First-principles data

According to VASP (PBEsol), Si:Ga ([Ga] = 3×10¹³ cm⁻³, strain ε = +0.6%) (remark: the next with an even envelope) has an energy separation to the next level of 30.0 meV.
According to VASP (r2SCAN), InP:Cd ([Cd] = 4×10¹³ cm⁻³, ε = +0.6%) (remark: the next with an even envelope) has an energy separation to the next level of 28.2 meV.
At the effective-mass theory with HSE06 parameters and dopant level level, silicon strained by −0.1% and containing 7.5×10¹⁴ antimony atoms per cm³ (remark: the next with an even envelope) shows an energy separation to the next level of 5.98 meV.
At the VASP (PBEsol) level, silicon doped with arsenic to 1.2×10¹⁵ cm⁻³ under a strain of +0.52% (remark: the next with an even envelope) shows an energy separation to the next level of 3.80 meV.
At the VASP (r2SCAN) level, silicon strained by +0.45% and containing 2×10¹⁴ boron atoms per cm³ (remark: the next with an even envelope) shows an energy separation to the next level of 25.8 meV.
According to VASP (PBEsol), InP:Ca ([Ca] = 1.5×10¹³ cm⁻³, ε = +0.6%) (remark: the next with an even envelope) has an energy separation to the next level of 19.1 meV.
At the VASP (PBEsol) level, Si with 2×10¹³ cm⁻³ Al at +0.3% strain (remark: the next with an even envelope) shows an energy separation to the next level of 20.1 meV.
At the effective-mass theory with HSE06 parameters and dopant level level, GaP doped with magnesium to 1.2×10¹⁶ cm⁻³ and strained by +0.43% (remark: the next with an even envelope) shows an energy separation to the next level of 24.8 meV.